When a Zn atom (bonded to 3 O; 3.21 Å from the defect) at an O vacancy holding one H (charge +1; as H on metal; the missing O was bonded to 1 In and 2 Ga; nearest metals In at 2.0 Å, Ga at 2.7 Å, Ga at 2.9 Å, Zn at 3.2 Å and Zn at 3.3 Å) in a-InGaZnO$_{4}$ at a low density of 4.75 g/cm³ is calculated with LAK on r2SCAN geometries (remark: such values missed their lab check; a learned potential made the glass; includes a lasting rearrangement of the glass), the quadrupole coupling C_Q of ⁶⁷Zn is 44.3 MHz.